Calculated properties

According to r2SCAN+rVV10 shifted to the HSE06 gap, CsAs2S4 (P-1) has a direct absorption onset at α = 1 μm⁻¹ of 2.81 eV, a calculated excess of the optical onset over the energy gap of 0.24 eV, a direct absorption onset at α = 10 μm⁻¹ of 2.88 eV, an α_dir(589 nm) of 0.00 per μm and an ideal solar cell efficiency for a 0.5 μm thick absorber with direct absorption only of 6.4 %. According to r2SCAN+rVV10 shifted to the HSE06 gap, C10H16Br2N2O2S (P-1) has a direct absorption onset at α = 1 μm⁻¹ of 4.80 eV, a calculated excess of the optical onset over the energy gap of 0.00 eV, a direct absorption onset at α = 10 μm⁻¹ of 4.84 eV, an α_dir(589 nm) of 0.00 per μm and an ideal solar cell efficiency for a 0.5 μm thick absorber with direct absorption only of 0.0 %. According to r2SCAN+U shifted to the HSE06 gap, KTiVF6 (C2/c) has a direct absorption onset at α = 1 μm⁻¹ of 2.86 eV, a calculated excess of the optical onset over the energy gap of 0.02 eV, a direct absorption onset at α = 10 μm⁻¹ of 2.91 eV, an α_dir(589 nm) of 0.00 per μm and an ideal solar cell efficiency for a 0.5 μm thick absorber with direct absorption only of 2.1 %. According to r2SCAN+rVV10 shifted to the HSE06 gap, CsTlAl2Cl8 (R-3) has a direct absorption onset at α = 1 μm⁻¹ of 5.97 eV, a calculated excess of the optical onset over the energy gap of 0.04 eV, a direct absorption onset at α = 10 μm⁻¹ of 6.43 eV, an α_dir(589 nm) of 0.00 per μm and an ideal solar cell efficiency for a 0.5 μm thick absorber with direct absorption only of 0.0 %. According to r2SCAN shifted to the HSE06 gap, CaGaIO6 (P-31c) has a direct absorption onset at α = 1 μm⁻¹ of 5.09 eV, a calculated excess of the optical onset over the energy gap of 0.37 eV, a direct absorption onset at α = 10 μm⁻¹ of 5.66 eV, an α_dir(589 nm) of 0.00 per μm and an ideal solar cell efficiency for a 0.5 μm thick absorber with direct absorption only of 0.0 %. At the r2SCAN+U shifted to the HSE06 gap level, SrFe2(SeO3)4 (P2/m) shows a direct absorption onset at α = 1 μm⁻¹ of 3.56 eV, a calculated excess of the optical onset over the energy gap of 0.09 eV, a direct absorption onset at α = 10 μm⁻¹ of 4.17 eV, an α_dir(589 nm) of 0.00 per μm and an ideal solar cell efficiency for a 0.5 μm thick absorber with direct absorption only of 0.9 %. At the r2SCAN+U shifted to the HSE06 gap level, Cs3ThU2O9 (P3m1) shows a direct absorption onset at α = 1 μm⁻¹ of 4.45 eV, a calculated excess of the optical onset over the energy gap of 1.46 eV, a direct absorption onset at α = 10 μm⁻¹ of 4.55 eV, an α_dir(589 nm) of 0.00 per μm and an ideal solar cell efficiency for a 0.5 μm thick absorber with direct absorption only of 0.1 %. According to r2SCAN shifted to the HSE06 gap, Na2ErWO4(PO4) (Ibca) (remark: 4f levels left out) has a direct absorption onset at α = 1 μm⁻¹ of 6.52 eV, a calculated excess of the optical onset over the energy gap of 0.04 eV, a direct absorption onset at α = 10 μm⁻¹ of 6.77 eV, an α_dir(589 nm) of 0.00 per μm and an ideal solar cell efficiency for a 0.5 μm thick absorber with direct absorption only of 0.0 %. At the r2SCAN+U+rVV10 shifted to the HSE06 gap level, V2OF7 (Cm) shows a direct absorption onset at α = 1 μm⁻¹ of 3.59 eV, a calculated excess of the optical onset over the energy gap of 0.11 eV, a direct absorption onset at α = 10 μm⁻¹ of 6.53 eV, an α_dir(589 nm) of 0.00 per μm and an ideal solar cell efficiency for a 0.5 μm thick absorber with direct absorption only of 0.3 %. According to r2SCAN shifted to the HSE06 gap, zircon-type ScVO4 (I41/amd) has a direct absorption onset at α = 1 μm⁻¹ of 4.66 eV, a calculated excess of the optical onset over the energy gap of 0.50 eV, a direct absorption onset at α = 10 μm⁻¹ of 5.03 eV, an α_dir(589 nm) of 0.00 per μm and an ideal solar cell efficiency for a 0.5 μm thick absorber with direct absorption only of 0.0 %. According to r2SCAN shifted to the HSE06 gap, Na2ReH9 (Pnma) has a direct absorption onset at α = 1 μm⁻¹ of 6.43 eV, a calculated excess of the optical onset over the energy gap of 0.15 eV, a direct absorption onset at α = 10 μm⁻¹ of 6.70 eV, an α_dir(589 nm) of 0.00 per μm and an ideal solar cell efficiency for a 0.5 μm thick absorber with direct absorption only of 0.0 %. According to r2SCAN shifted to the HSE06 gap, CsHo(SeO4)2 (P-3) (remark: 4f levels left out) has a direct absorption onset at α = 1 μm⁻¹ of 6.80 eV, a calculated excess of the optical onset over the energy gap of 0.57 eV, a direct absorption onset at α = 10 μm⁻¹ of 7.30 eV, an α_dir(589 nm) of 0.00 per μm and an ideal solar cell efficiency for a 0.5 μm thick absorber with direct absorption only of 0.0 %. According to r2SCAN+U shifted to the HSE06 gap, CdNiF4 (Cmmm) has a direct absorption onset at α = 1 μm⁻¹ of 6.19 eV, a calculated excess of the optical onset over the energy gap of 1.38 eV, a direct absorption onset at α = 10 μm⁻¹ of 6.83 eV, an α_dir(589 nm) of 0.00 per μm and an ideal solar cell efficiency for a 0.5 μm thick absorber with direct absorption only of 0.0 %. According to r2SCAN+U shifted to the HSE06 gap, MgMnTeO6 (P-31c) has a direct absorption onset at α = 1 μm⁻¹ of 4.21 eV, a calculated excess of the optical onset over the energy gap of 0.22 eV, a direct absorption onset at α = 10 μm⁻¹ of 4.34 eV, an α_dir(589 nm) of 0.00 per μm and an ideal solar cell efficiency for a 0.5 μm thick absorber with direct absorption only of 0.0 %. According to r2SCAN+U shifted to the HSE06 gap, ZnNiTiO4 (Imma) has a direct absorption onset at α = 1 μm⁻¹ of 3.60 eV, a calculated excess of the optical onset over the energy gap of 0.67 eV, a direct absorption onset at α = 10 μm⁻¹ of 3.95 eV, an α_dir(589 nm) of 0.00 per μm and an ideal solar cell efficiency for a 0.5 μm thick absorber with direct absorption only of 1.1 %. At the r2SCAN+rVV10 shifted to the HSE06 gap level, FrIn3Br8 (P-3m1) shows a direct absorption onset at α = 1 μm⁻¹ of 3.02 eV, a calculated excess of the optical onset over the energy gap of 0.33 eV, a direct absorption onset at α = 10 μm⁻¹ of 3.54 eV, an α_dir(589 nm) of 0.00 per μm and an ideal solar cell efficiency for a 0.5 μm thick absorber with direct absorption only of 3.8 %.